| crystal | space group | method | effective density of states in the valence band at 300 K [cm^-3] | energy separation to the next valence band of the same spin [eV] | absolute energy difference between the majority- and minority-spin VBMs [eV] |
|---|---|---|---|---|---|
| RbAgNpBr₆ | P3̄1c, trigonal | r2SCAN+rVV10 | 3.5e+20 | 0.00 | 0.15 |